Computed values

HSE03 run on Nb2TaTiSi2 (space group Immm, orthorhombic) (remark: doubtful: the cell and its end members may not have kept one structure) finished: energy of mixing from NbTiSi and NbTaSi in the I4/mmm structure = -13.90 meV/atom
PBEsol run on Nb4Ta3TiSi4 (space group C2/m, monoclinic) (remark: doubtful: the cell and its end members may not have kept one structure) finished: energy of mixing from NbTiSi and NbTaSi in the I4/mmm structure = -2.953 meV/atom